Calculations on EtNH2 adsorbed on bare Ru(0001) (0.99 intact molecules per nm²) with rev-vdW-DF2 yield a shortest N-Ru bond length between adsorbate and surface of 2.20 Å.